DFT results

r2SCAN ΔSCF gives an In atom (with a share of the trapped electrons; neighbours O at 2.11, 2.13 and 2.41 Å; nearest metal Zn at 2.61 Å; 4.38 Å from the defect) at interstitial H (charge -1; as a hydroxyl; nearest metals Zn at 2.5 Å, Zn at 2.5 Å, Zn at 2.7 Å, Zn at 3.2 Å and Zn at 3.6 Å) in amorphous InGaZnO4 of low density (5.53 g/cm³) (remark: not checked against measurements; a learned potential made the glass; it may ionize in a larger cell; metals trap two of the electrons, and in HSE06 such forms are almost never as stable as charge +1; includes a lasting rearrangement of the glass; without the cell's charged background, about 0.2 eV higher per unit of positive charge) an In 3d chemical shift in binding energy, referenced to the average of all In sites in the defect-free film of -0.78 eV.

RPBE//rev-vdW-DF2 predicts that *SiBr$_{3}$Cl → *SiBr$_{2}$Cl + *Br on t-MoSi$_{2}$(112) (tetragonal phase, Si-terminated) (remark: the reactant is unbound in this method, so this means little) has an intrinsic activation energy of the surface step, from the adsorbed reactant of 0.63 eV.